{"formula": "cubic CdS(110) on a CuAlTe2(110) substrate", "xc": "r²SCAN+rVV10 with HSE06 band edges", "valence offset (film less substrate) [eV]": -1.42, "conduction offset (film less substrate) [eV]": -1.42}
{"formula": "C2/m AlWO4(20-1) on Fd-3m Ge(110)", "xc": "r²SCAN+rVV10 with HSE06 band edges", "valence offset (film less substrate) [eV]": -1.88, "conduction offset (film less substrate) [eV]": -0.225}